First-principles data

gaseous NiH(dmamp) (name: (1-dimethylamino-2-methyl-2-propoxo)hydridonickel) was studied in ωB97M-V without VV10//ωB97X-D3(BJ) (remark: not checked against measurements), where its isotropic static electronic polarizability equals 17.1 Å3.
Within ωB97M-V without VV10//ωB97X-D3(BJ), gaseous LaCl3(CO) (name: carbonyltrichlorolanthanum) (remark: not checked against measurements) is found to have an isotropic static electronic polarizability of 14.9 Å3.
gaseous Pd(OH)(hfac) (name: (hexafluoroacetylacetonato)(hydroxo)palladium) was studied in ωB97M-V without VV10//ωB97X-D3(BJ) (remark: not checked against measurements), where its isotropic static electronic polarizability equals 16.8 Å3.
Within ωB97M-V without VV10//ωB97X-D3(BJ), gaseous Mo(C2Me2)(CO)5 (name: (2-butyne)pentacarbonylmolybdenum) (remark: not checked against measurements) is found to have an isotropic static electronic polarizability of 25.5 Å3.
gaseous Zr(SiMe3)(OMe)3 (name: trimethoxo(trimethylsilyl)zirconium) was studied in ωB97M-V without VV10//ωB97X-D3(BJ) (remark: not checked against measurements), where its isotropic static electronic polarizability equals 25.3 Å3.
Within ωB97M-V without VV10//ωB97X-D3(BJ), gaseous Cr(CO)5(OH2) (name: aquapentacarbonylchromium) (remark: not checked against measurements) is found to have an isotropic static electronic polarizability of 17.7 Å3.
gaseous CrCp(CO)2(NO) (name: dicarbonyl(cyclopentadienyl)(nitrosyl)chromium) was studied in ωB97M-V without VV10//ωB97X-D3(BJ) (remark: not checked against measurements), where its isotropic static electronic polarizability equals 18.8 Å3.
gaseous La(SiMe3)Cl2 (name: dichloro(trimethylsilyl)lanthanum) was studied in ωB97M-V without VV10//ωB97X-D3(BJ) (remark: not checked against measurements), where its isotropic static electronic polarizability equals 22.4 Å3.
Within ωB97M-V without VV10//ωB97X-D3(BJ), gaseous Nb(iPr)F4 (name: tetrafluoro(isopropyl)niobium) (remark: not checked against measurements) is found to have an isotropic static electronic polarizability of 12.0 Å3.
Within ωB97M-V without VV10//ωB97X-D3(BJ), gaseous NbCl4(OtBu) (name: (tert-butoxo)tetrachloroniobium) (remark: not checked against measurements) is found to have an isotropic static electronic polarizability of 23.6 Å3.